DFT results

## gaseous HfF3Cl⁻, doublet, anion of: chlorotrifluorohafnium
ωB97X-D3(BJ) results
zero-point energy: 0.159 eV
lowest harmonic vibrational frequency: 57 cm^-1
harmonic wavenumber of the highest-frequency mode: 569 cm^-1

## gaseous Mo(CO)5(PH3)⁺, doublet, cation of: pentacarbonyl(phosphine)molybdenum
ωB97X-D3(BJ) results
zero-point energy: 1.871 eV

## gaseous Ru(CO)3(py)⁻, doublet, anion of: tricarbonyl(pyridine)ruthenium
ωB97X-D3(BJ) results
zero-point energy: 3.077 eV

## gaseous Mo(PhEt)(CO)2⁺, doublet, cation of: dicarbonyl(ethylbenzene)molybdenum
ωB97X-D3(BJ) results
zero-point energy: 4.818 eV